| Compound | Symmetry | Case | Method | Remark | Result |
|---|---|---|---|---|---|
| TiIrRhPt | Pmmm | -1.5% uniaxial strain along [100] | DFT-PBEsol | - | wavenumber of the lowest-lying optical phonon at the Brillouin zone centre (negative if imaginary) 124.6 cm^-1 |
| CsSrBiBr6 | P312, No. 149 | (11-20) plane strained biaxially by +0.8% | DFT-r2SCAN | - | wavenumber of the lowest-lying optical phonon at the Brillouin zone centre (negative if imaginary) 15.10 cm^-1; direction-averaged optical dielectric constant 2.874; directionally averaged long-wavelength refractive index 1.695 |
| RuCuZn2 | Fm-3m, No. 225 | - | DFT-HSE06 | - | wavenumber of the lowest-lying optical phonon at the Brillouin zone centre (negative if imaginary) 164.4 cm^-1 |
| Rh2Al2Sn | P-3m1, No. 164 | - | PET-OMat-S (machine-learned potential) | - | wavenumber of the lowest-lying optical phonon at the Brillouin zone centre (negative if imaginary) 106.6 cm^-1 |
| Li2InAlSe4 | I-4, No. 82 | - | PET-OMAD-S+D3(BJ) (machine-learned potential) | - | wavenumber of the lowest-lying optical phonon at the Brillouin zone centre (negative if imaginary) 60.45 cm^-1 |
| CaSF | C2/m, No. 12 | - | HSEsol+SOC | - | wavenumber of the lowest-lying optical phonon at the Brillouin zone centre (negative if imaginary) 86.30 cm^-1 |
| YScIn2N4 | P4/mmm, No. 123 | - | DFT-PBEsol | doubtful: two programs disagree under PBEsol | wavenumber of the lowest-lying optical phonon at the Brillouin zone centre (negative if imaginary) -91.20 cm^-1 |
| AgSbS | C2/m | at 3 GPa | DFT-PBEsol | - | wavenumber of the lowest-lying optical phonon at the Brillouin zone centre (negative if imaginary) 39.40 cm^-1 |
| W3Te5S | Cm, No. 8 | - | rVV10 | - | wavenumber of the lowest-lying optical phonon at the Brillouin zone centre (negative if imaginary) 27.37 cm^-1 |
| CaAlLaGa | F-43m | - | PET-OMat-S (machine-learned potential) | - | wavenumber of the lowest-lying optical phonon at the Brillouin zone centre (negative if imaginary) 108.4 cm^-1 |
| MoN | P6_3/mmc, No. 194 | (10-10) plane strained biaxially by -2.4% | PET-OMAD-S (machine-learned potential) | - | wavenumber of the lowest-lying optical phonon at the Brillouin zone centre (negative if imaginary) 125.0 cm^-1 |
| CdBe3S4 | R3m, No. 160 | at p = 0.5 GPa | DFT-r2SCAN | - | wavenumber of the lowest-lying optical phonon at the Brillouin zone centre (negative if imaginary) 56.98 cm^-1 |
| Heusler MnCo2Ge | - | at p = 10 GPa | DFT-r2SCAN | - | wavenumber of the lowest-lying optical phonon at the Brillouin zone centre (negative if imaginary) 242.6 cm^-1 |
| Rb2CdF4 | I4/mmm, No. 139 | - | DFT-r2SCAN | - | wavenumber of the lowest-lying optical phonon at the Brillouin zone centre (negative if imaginary) 57.87 cm^-1; direction-averaged optical dielectric constant 2.156; directionally averaged long-wavelength refractive index 1.468; n_e − n_o -0.002 |
| Al2N | R-3m | - | r2SCAN+D3(BJ) | - | wavenumber of the lowest-lying optical phonon at the Brillouin zone centre (negative if imaginary) 106.3 cm^-1 |
| KLa2NbO6 | C2/m, No. 12 | (010) plane strained biaxially by +1.5% | PET-OMat-S (machine-learned potential) | - | wavenumber of the lowest-lying optical phonon at the Brillouin zone centre (negative if imaginary) 84.16 cm^-1 |
| Ga3P2Sb | I-4m2 | at 3 GPa | DFT-PBEsol | - | wavenumber of the lowest-lying optical phonon at the Brillouin zone centre (negative if imaginary) 55.86 cm^-1; lattice thermal conductivity (κ_xx + κ_yy + κ_zz)/3 at 300 K 22.59 W/m-K; lattice thermal conductivity κ_⊥ (normal to c) at 300 K 26.08 W/m-K; direction-averaged lattice contribution to the thermal conductivity at 300 K with every element isotopically pure 23.45 W/m-K |
| Mg4Se3Te | R3m, No. 160 | - | DFT-r2SCAN | - | wavenumber of the lowest-lying optical phonon at the Brillouin zone centre (negative if imaginary) 35.95 cm^-1 |
| Ga4C3 | R-3m, No. 166 | (0001) plane strained biaxially by -0.8% | DFT-PBEsol | - | wavenumber of the lowest-lying optical phonon at the Brillouin zone centre (negative if imaginary) 95.98 cm^-1 |
| MgCd4O5 | I-4, No. 82 | uniaxial strain ∥ [001]: -2.25% | DFT-r2SCAN | - | wavenumber of the lowest-lying optical phonon at the Brillouin zone centre (negative if imaginary) 80.52 cm^-1 |
| SrAl2C2 | P-3m1, No. 164 | - | DFT-PBEsol | - | wavenumber of the lowest-lying optical phonon at the Brillouin zone centre (negative if imaginary) 143.6 cm^-1; direction-averaged optical dielectric constant 10.28; lattice thermal conductivity (κ_xx + κ_yy + κ_zz)/3 at 300 K 19.74 W/m-K; lattice thermal conductivity κ_⊥ (normal to c) at 300 K 23.00 W/m-K; κ_L,c(300 K) 13.21 W/m-K; direction-averaged lattice contribution to the thermal conductivity at 300 K with every element isotopically pure 19.90 W/m-K |
| V3Al | P4/mmm, No. 123 | (100) plane strained biaxially by -2.4% | DFT-r2SCAN | - | wavenumber of the lowest-lying optical phonon at the Brillouin zone centre (negative if imaginary) 182.1 cm^-1 |
| Rb3AlGa2O6 | C2/m, No. 12 | - | MACE-MPA-0 (machine-learned potential) | - | wavenumber of the lowest-lying optical phonon at the Brillouin zone centre (negative if imaginary) 69.20 cm^-1 |
| MgBe5S2Te4 | P3m1, No. 156 | uniaxial strain ∥ [0001]: +3% | CHGNet 0.3.0+D3(BJ) (machine-learned potential) | - | wavenumber of the lowest-lying optical phonon at the Brillouin zone centre (negative if imaginary) 30.23 cm^-1 |